With r²SCAN, we obtain for lithium tetrathiophosphate (Li3PS4) in I-42m a ΔEf of -1.09 eV atom⁻¹.

Calculations on Pb5SSe3Te in I4mm with r²SCAN yield a ΔEf of -0.62 eV atom⁻¹.

With HSE06, we obtain for CuAl2-type Ta2Ni a ΔEf of -0.22 eV atom⁻¹.

Calculations on ordered Zr0.5Hf0.5Zn2 in F-43m with SCAN+rVV10 (remark: doubtful: it includes the strain energy of another functional's geometry) yield a ΔEf of -0.32 eV atom⁻¹.

Calculations on In4GaAl3P8 in I-4m2 with r²SCAN yield a ΔEf of -0.52 eV atom⁻¹.

Calculations on Ni6BSn2 in Fm-3m with r²SCAN yield a ΔEf of -0.19 eV atom⁻¹.

Calculations on BSeF in R3m with RPA@r2SCAN yield a ΔEf of -1.38 eV atom⁻¹.

With LDA, we obtain for Hf2PdIn in P4/mmm a ΔEf of -0.46 eV atom⁻¹.